Calculated properties

gas-phase ligand substitution of Zn(CH$_3$)$_2$ with SiH$_3$N(CH$_3$)$_2$, giving Zn(N(CH$_3$)$_2$)(CH$_3$) and releasing SiH$_3$CH$_3$ / PW6B95-D3(BJ)//ωB97X-D3(BJ) (remark: not checked against measurements) / activation enthalpy ΔH‡ at 298 K for the singlet pathway from isolated reactants 75.9 kJ/mol
gas-phase reaction Si(NEtMe)4 + HF → SiF(NEtMe)3 + HNEtMe / PBE0-D3(BJ) (remark: not checked against measurements; the barrier from the reactants' complex may be much higher) / ΔH‡ (298 K), one step, relative to separated reactants 37.3 kJ/mol / activation entropy ΔS‡ at 298 K and 1 bar, elementary step, referenced to the isolated reactants -165 J/(mol K)
reaction of SiH$_2$Cl$_2$ with SiHCl$_3$ to form SiHCl$_2$SiCl$_3$ and H$_2$ in the gas phase / PBE0-D3(BJ)//ωB97X-D3(BJ) (remark: not checked against measurements) / activation enthalpy ΔH‡ at 298 K for the singlet pathway from isolated reactants 246.0 kJ/mol
the gas-phase reaction AlH2(iBu) → AlH + isobutane / CCSD(T)//PBE0-D3(BJ) (remark: not checked against measurements) / Δ‡H at 298 K (one step) 293.2 kJ/mol
gas-phase reaction AlH2(NMe2) → AlH3 + MeN=CH2 / ωB97M(2)//PBE0-D3(BJ) (remark: not checked against measurements; the saddle lies below the separated products) / Δ‡H at 298 K (one step) 164.9 kJ/mol
gas-phase reaction Ti(OEt)4 → TiH(OEt)3 + MeCHO / r²SCAN-D4//PBE0-D3(BJ) (remark: not checked against measurements; the saddle lies below the separated products) / Δ‡H at 298 K (one step) 203.6 kJ/mol
gas-phase SiH₂Cl₂ activation by Mo(CO)₅ through oxidative addition to yield Mo(SiH₂Cl)Cl(CO)₅ / PBE0-D3(BJ)//ωB97X-D3(BJ) (remark: the same calculation in ωB97M-V missed its lab check on activation energies) / activation enthalpy ΔH‡ at 298 K for the singlet pathway from isolated reactants 10.0 kJ/mol
the gas-phase ligand exchange SiH2I2 + Zn(C2H5)2 → SiH2ICH2CH3 + Zn(C2H5)I / ωB97M-V//ωB97X-D3(BJ) (remark: not checked against measurements) / activation enthalpy ΔH‡ at 298 K for the singlet pathway from isolated reactants 62.7 kJ/mol
the gas-phase reaction GeCl4 + H2S → GeCl3(SH) + HCl / r²SCAN-D4//PBE0-D3(BJ) (remark: not checked against measurements; the barrier from the reactants' complex may be much higher) / ΔH‡ (298 K), one step, relative to separated reactants 106.1 kJ/mol
gas-phase reaction GeMe3(nBu) → GeHMe3 + C4H8, C4H8: 1-butene / r²SCAN-D4//PBE0-D3(BJ) (remark: not checked against measurements) / Δ‡H at 298 K (one step) 354.8 kJ/mol
gas-phase ligand-exchange reaction SiCl(CH$_3$)$_3$ + Zn(C$_2$H$_5$)$_2$ → Si(CH$_2$CH$_3$)(CH$_3$)$_3$ + Zn(C$_2$H$_5$)Cl / ωB97M-V//ωB97X-D3(BJ) (remark: not checked against measurements) / activation enthalpy ΔH‡ at 298 K for the singlet pathway from isolated reactants 125.0 kJ/mol
gas-phase reaction RuCp(allyl)(CO) + H2 → Ru(allyl)H(CO) + CpH / CCSD(T)//PBE0-D3(BJ) (remark: not checked against measurements; the saddle lies below the separated products; oxidative addition wasn't searched) / ΔH‡ (298 K), one step, relative to separated reactants 201.6 kJ/mol